DFT results

Within HSE06 hybrid DFT, F substituting for O (next to 2 Al and 1 Ti) in Al4TiGeO10 (space group Amm2) (1 in 30) is found to have a lattice constant a of 9.562 Å, a lattice constant b of 3.589 Å, a lattice constant c of 9.339 Å, a mean distance from the doped site to its 3 nearest neighbours of 1.990 Å and a change in volume per atom of 0.569 %.

Ge substituting for Al in Sc3AlO (space group Pm-3m) (1 in 8) was studied in r2SCAN meta-GGA, where its lattice constant a equals 4.364 Å, its mean distance from the doped site to its 12 nearest neighbours equals 3.075 Å and its change in volume per atom equals -0.498 %.

A Ni atom occupying an Ir lattice site in FeIr4Co3 (space group C2/m) (1 out of 16) was studied in r2SCAN meta-GGA (remark: doubtful), where its lattice constant a equals 5.349 Å, its lattice constant b equals 5.351 Å and its mean distance from the doped site to its 12 nearest neighbours equals 2.582 Å.

CrIn2Se4 (space group Imma) was studied in r2SCAN meta-GGA, where its lattice constant a equals 7.954 Å, its lattice constant b equals 8.081 Å and its lattice constant c equals 11.04 Å.

Within DFT (PBEsol), a Mn atom occupying a Zr lattice site in Zr2Si (space group I4/mcm) (1 out of 16) is found to have a lattice constant a of 6.488 Å, a lattice constant c of 5.259 Å, a mean distance from the doped site to its 15 nearest neighbours of 3.130 Å and a change in volume per atom of -2.146 %.

Within r2SCAN meta-GGA, Na16Ba6N (space group Im-3m) is found to have a lattice constant a of 12.43 Å. In experiments on it, a = 12.527 Å (293 K).

Within r2SCAN meta-GGA, AuSnBi (space group F-43m) is found to have a lattice constant a of 6.883 Å.

CaLaRu2Sn2 (space group P4mm) was studied in r2SCAN meta-GGA, where its lattice constant a equals 4.594 Å and its lattice constant c equals 6.979 Å.